Calculated properties

intermetallic Ti2Pd3Ag (P4mm)
functional: r²SCAN
resistivity–mean free path product along the worst axis: 30.2 ×10⁻¹⁶ Ω m²

intermetallic TaAuAl (I4mm)
functional: r²SCAN
resistivity–mean free path product along the worst axis: 22.9 ×10⁻¹⁶ Ω m²

Rh2VIn (P4/mmm)
functional: r²SCAN
resistivity–mean free path product along the worst axis: 24.1 ×10⁻¹⁶ Ω m²

Eu2(AsO4)(CO3) (P-1)
functional: r²SCAN
resistivity–mean free path product along the worst axis: 271 ×10⁻¹⁶ Ω m²
current spin polarisation P: 100 %